DFT results

Task: estimate the DFT (PBEsol) result for Cs3RbLi3Te3 in No. 129.
Answer: net magnetic moment μ 0.00 Bohr magnetons per atom